Compound; Symmetry; System; Method; Remark; Result; experiment
IGZO; R3m; biaxially strained by +3% in the (11-20) plane; GAM; -; mean electron effective mass 0.17 m_e; unstrained InGaZnO4 (amorphous): electron mass 0.34 m_e
Fe3Co2Pt4Ni3; P2/m; -; HSE; doubtful: it includes the strain energy of another functional's geometry; formation energy -0.44 eV/atom; -
Pt3PdNi4; P4mm; -; EAM (force field); -; "shear modulus (Hill average) 56.95 GPa; Young's modulus (Hill average) 156.1 GPa; elastic constant C11 291.2 GPa; elastic constant C12 142.5 GPa; elastic constant C13 181.3 GPa; elastic constant C33 221.1 GPa"; -
ZnFeIr2; Fm-3m; -; HSE; doubtful: it includes the strain energy of another functional's geometry; formation energy -0.38 eV/atom; -
Sr2WInO6; Fm-3m; -; r²SCAN; -; volume 13.5 Å³/atom; -
YInOTe2; P4/nmm; on the lattice of YInOSe2; GGA-PBEsol; -; density of states within about 0.2 eV of the Fermi level 0.391 states/eV per atom; -
YV2O6; C2/m; -; r²SCAN; -; volume 14.0 Å³/atom; -
Al5P4As; R-3m; -; GGA-PBEsol; -; calculated band gap 0.00 eV; -
CTi2; P-3m1; same cell size and shape as CV2; SevenNet-0 (machine-learned potential); -; "elastic constant C44 85.46 GPa; Poisson's ratio (Hill average) 0.358; longitudinal speed of sound in a polycrystal 9.676 km/s; transverse speed of sound in a polycrystal 4.551 km/s; elastic Debye temperature 685.9 K"; -
ZnInBiTe; R3m; -; PET-OMAD-S (machine-learned potential); -; bulk modulus 38 GPa; -
NaLiZnTe2; P3m1; biaxially strained by +3% in the (0001) plane; r²SCAN; -; "hole mass (harmonic mean over directions) 0.450 m_e; energy relative to the unstrained cell 9.682 meV/atom; mean in-plane stress, positive in tension 1.907 GPa"; -
KLiZnS2; I-4m2; same cell size and shape as RbLiZnS2; HSE; -; calculated band gap 3.49 eV; -